DFT results

At the HSE06-D3(BJ)//r2SCAN+rVV10 with a ωB97M-V cluster correction level, the reaction O-H* + MoCl5 → O-MoCl4* + HCl (first ligand exchange) on α-cristobalite SiO2(101) with single silanols (one OH per surface Si) at 4.9 per nm² (1.63 nm² slab cell) (remark: not checked against measurements) shows a reactant adsorption energy (negative if bound) of -1.06 eV, an energy of reaction between isolated reactants and isolated products of -0.84 eV, an E_rxn with the gaseous product still adsorbed, relative to the separated reactants of -1.11 eV and a desorption energy E_des (gaseous product) of 0.28 eV.
At the HSE06 (relaxed in HSE06) level, interstitial oxygen in amorphous InGaZnO4 (at a site where it rests at charge 0 as a peroxide ion, with O bonded to In at 2.22 Å, and O bonded to Ga at 1.92 Å, Ga at 2.08 Å, In at 2.39 Å) (remark: a learned potential made the glass; not checked against measurements, and a related check on crystals missed; one site in one model; includes a lasting rearrangement of the glass) shows an effective electron–electron correlation energy U of -0.25 eV.
At the HSE level, an O vacancy near the interface of Al2O3 on cation-terminated In0.5Ga0.5As(001) (5.8 Å into the amorphous Al2O3 from interface 2, the lower cation-terminated (001) face of In0.5Ga0.5As against Al2O3, at a site bonded to 3 Al) (remark: one site in one model; a nearby site is lower; a lower state of another sort isn't counted; not converged with the cell's size; a lower structure may be missing; this method missed its lab check) shows a trap energy ET − EV for the +2/0 transition, with respect to the In0.5Ga0.5As valence band of 0.52 eV, a conduction band minimum of In0.5Ga0.5As minus the (+2/0) charge transition level of 0.00 eV, a (+2/0) charge transition level above the VBM of amorphous Al2O3 of 2.70 eV and a separation between the amorphous Al2O3 conduction-band edge and the +2/0 trap level, EC − Et of 2.74 eV.
At the transition-state theory on r2SCAN+rVV10 level, one Kr atom in AlN in the amorphous state (in a ring of 6 Al and 6 N atoms at the bottleneck of a single cell, with a closest contact of 2.47 Å (Kr–Al), centered 1.61 Å from the nearest atom in the unperturbed amorphous structure) (remark: not checked against measurements; a learned potential made the glass; bonds of the glass change; a lower path may be missing; uncertain by an order of magnitude or more; a real film may be far more permeable) shows a log10 permeability coefficient (mol m⁻¹ s⁻¹ Pa⁻¹) for that cell at 25 °C, dilute gas of -170.4, a log10 permeability coefficient (mol m⁻¹ s⁻¹ Pa⁻¹) for that cell at 200 °C, dilute gas of -112.8 and a log10 permeability coefficient (mol m⁻¹ s⁻¹ Pa⁻¹) for that cell at 400 °C, dilute gas of -83.6.
At the B2GP-PLYP-D3(BJ)//ωB97X-D3(BJ) level, the gas-phase ion-pair formation e⁻ + In(vinyl)3 → In(vinyl)2⁺ + C2H3⁻ + e⁻ (remark: not checked against measurements) shows a thermochemical reaction threshold ΔE(0 K) of 8.39 eV.
According to LAK ΔSCF on r2SCAN geometries, the nearest metal to an H on metal at interstitial H (charge -1) in amorphous In-Ga-Zn oxide (In:Ga:Zn = 1:3:6) (remark: not checked against measurements; a learned potential made the glass; some sites include a lasting rearrangement of the glass; most sites probably have a lower form) has a 1σ spread of the Ga 2p core-level binding-energy shift over 7 sites where that atom is Ga of 0.24 eV and a 1σ spread of the Zn 2p core-level binding-energy shift over 9 sites where that atom is Zn of 0.30 eV.
According to r2SCAN-D4//ωB97X-D3(BJ), the gas-phase dissociative ionization e⁻ + TiHF3 → TiF3 + H⁺ + 2 e⁻ (remark: not checked against measurements) has a thermochemical reaction threshold ΔE(0 K) of 16.13 eV.
At the PBEsol + non-self-consistent spin-orbit coupling on rescaled r2SCAN geometries level, an isolated [111] nanowire with a diameter of 0.49 nm, made of columbium (Nb) (#229) (3 atoms per unit cell) (remark: functionals differ widely on its moments) shows a DOS at EF of 2.02 states/(eV atom).
According to r2SCAN on r2SCAN+rVV10 geometries, a C atom (bonded to O and 2 C, and to Cu of the surface; C-O 1.44 Å, C-C 1.47 to 1.52 Å, C-surface Cu 2.05 Å) of intact adsorbed hexafluoroacetylacetone (enol) on bare Cu(111) (coverage 1.14 per nm²) has an initial-state Bader charge of C (no core hole) of 0.38 e, a q_Bader(C) with the core hole (hole charge included) of -0.52 e and an adsorbate Bader electron gain in the core-hole state (overstates charge transfer) of 0.75.
According to r²SCAN, the H-O interstitial pair in copper dialuminide (CuAl2) (#140) (θ-phase structure, supercell of 96 sites, pair separation 2.90 Å, no shared host neighbors, H with 2 Al neighbors, O with 4 Al neighbors) has an excess relaxation volume of the pair over the two separated defects combined of -1.5 Å3, a maximum host-atom displacement of 0.30 Å, a partial charge on hydrogen from Bader analysis of -0.93 e, a minimum H-Al distance of 1.70 Å, a partial charge on oxygen from Bader analysis of -1.81 e and a minimum O-Al distance of 1.93 Å.
According to HSE, Cu_{Zn}–V_{Zn} in zinc monoxide (ZnO) (charge -1, spin 1, about Cs symmetry, nucleus: Zn with 4 O at 1.94 to 1.99 Å, 3.21 Å from the atom with the most spin, mean of 2 alike) (remark: the isotropic part lacks core polarization) has a ⁶⁷Zn isotropic hyperfine interaction A_iso of -5.39 MHz and an axial hyperfine parameter b(⁶⁷Zn) (where A∥ = a + 2b) of -0.56 MHz.
At the r²SCAN level, the anti-phase boundary on the (110) plane in gallium(III) antimonide (GaSb) (#216) (εzz = −3% (z ∥ plane normal), enthalpy at the corresponding fixed σzz) shows an excess volume per unit fault area, ΔV/A of 0.017 Å.
At the HSE06 on r2SCAN+rVV10 geometries level, zinc-blende-type AlN alloyed with Mg and Si at cation fractions of 8.33% and 8.33%, respectively (0 GPa, Al40Mg4Si4N48 quasirandom supercell, single configuration) (remark: this method missed its lab check) shows a computed band gap Eg (counting any defect levels) of 3.6 eV.
At the r2SCAN+rVV10 with PBEsol's Born charges and ε∞ level, rutile-phase TiO2 with 1 substitutional Te on the Ti sublattice per 8-formula-unit supercell (stress-free, space group Cm, the ideal rutile cell's axes a ≤ b, single domain at 0 K and fixed strain) (remark: this method missed its lab check; a very soft mode makes the permittivity uncertain along one axis; functionals disagree over twofold along one direction; functionals disagree on whether it's polar; the cell is polar, so this may be a frozen ferroelectric's response; undoped rutile TiO2 comes out much too soft) shows a mean static relative permittivity of 444, a static relative permittivity along the a axis of 182, a zero-frequency dielectric constant for E ∥ b of 182 and a zero-frequency relative permittivity for E ∥ c of 970.
At the ωB97M-V//ωB97X-D3(BJ) level, the breakup of the free negative ion ZrCl2I⁻ into ZrClI⁻ and Cl fragments (remark: not checked against measurements; a ground state's spin is unsure) shows a dissociation energy at 0 K of 5.18 eV.
According to r2SCAN+rVV10, a free-standing (011) film of 8 cation layers cut from monoclinic (P21/c) Hf0.5Zr0.5O2 (Hf and Zr in alternate planes, with 5 H2O taken up on each face per 38 Å² cell) (remark: not checked against measurements) has an eff. coordination no., cation layer 1 from the surface, avg. of both faces of 6.7, an eff. coordination no., cation layer 2 from the surface, avg. of both faces of 6.6, an eff. coordination no., cation layer 3 from the surface, avg. of both faces of 6.7 and an eff. coordination no., cation layer 4 from the surface, avg. of both faces of 6.7.
At the HSE06 + transition-state theory with a kT/h prefactor level, a C₃≡Si• defect near the nitrided SiO2/4H-SiC interface on the (0001) and (000-1) faces (0.7 Å into the 4H-SiC from interface 1, the Si face, (0001), of 4H-SiC against nitrided SiO2, total charge +1, reaction: Si-H + H in a bond of the channel → bare Si + H2) (remark: one path at one site in one model; the bonds that change differ from those named; this method missed its lab check) shows a log10 kf (kf in s⁻¹, ZPE-corrected) at 125 °C of 6.1, a log10 kf (kf in s⁻¹, ZPE-corrected) at 400 °C of 9.1, a log10 of the ZPE-corrected reverse rate constant in s⁻¹ at 125 °C of -1.1 and a log10 of the ZPE-corrected reverse rate constant in s⁻¹ at 400 °C of 4.9.
At the a collision-limit estimate on r2SCAN-D4//PBE0-D3(BJ) level, the gas-phase reaction BiFCl2 → BiCl2 + F (remark: not checked against measurements) shows a log10(k∞,max/s⁻¹) at 200 °C of -28.2, a log10(k∞,max/s⁻¹) at 300 °C of -20.4 and a log10(k∞,max/s⁻¹) at 400 °C of -14.9.
According to rev-vdW-DF2, Cu3 cluster adsorbed on clean GaN(10-10) (most stable structure located, not reacted with the substrate) (remark: the same calculation in r2SCAN+rVV10 missed its lab check) has an energy released per atom when isolated adatoms aggregate into the cluster (positive if exothermic) of 0.53 eV, a dissociation energy for loss of one atom as an isolated adatom of 0.79 eV, a formation energy per metal atom (reference: bulk metal) of 0.88 eV and an Eb/n relative to isolated gas-phase atoms (positive = bound) of 2.72 eV.
According to HSE06 on r2SCAN+rVV10 geometries, the polar Pca2₁ phase of HfO2 with 12.5 cat.% La and 6.25 cat.% Mo (unstressed, a single quasi-random Hf26La4Mo2O64 supercell, uniform P reversal in which polar and spacer layers trade places) has a computed band gap Eg (at the transition state) of 3.3 eV.
According to GGA-PBEsol, wurtzite GaN with Zn on 4.17% of the cation sites and Ge on 4.17% of the cation sites (stress-free, one quasi-random Ga44Zn2Ge2N48 cell, single domain) (remark: not checked against measurements) has an e33 of 0.74 C/m2, an e31 of -0.43 C/m2, an e15 of -0.29 C/m2 and an e31,f of -0.61 C/m2.
According to r2SCAN-D4/SMD//B3LYP-D4, aqueous Si–Br bond breaking by H2O with HF as promoter in Si(SiH3)3–Br (cluster model for Si following halogen-based etching) (3 additional explicit waters, etchant concentration 1 mol/L, direct mechanism with no adduct formation, alternative to the lowest-energy path located) (remark: this method missed its lab check) has a Gibbs energy of activation at 25 °C taken as the largest increase from the reactants or any preceding minimum of 48.8 kJ mol⁻¹.
According to GGA-PBEsol, Ge_{i} in 4H-carborundum (at the energy minimum of the migration path) (remark: a rival form or path lies close; not checked against measurements) has a V_rel (q = 0) of 24.5 Å3.
At the rev-vdW-DF2 level, the reaction cyclo[CH(SiCl3)CHCHCHCH]* → cyclo[CH(SiCl2)CHCHCHCH]* + Cl* on Si-terminated NbSi2(10-12) (remark: the surface itself rearranges) shows a Si–Cl distance in the transition state, breaking bond of 3.12 Å, a magnitude of the imaginary vibrational wavenumber at the saddle point, slab kept rigid of 107 1/cm, a transition-state net Bader charge of the adsorbate of -1.85 e and a zero-point energy correction to the forward activation energy of -0.06 eV.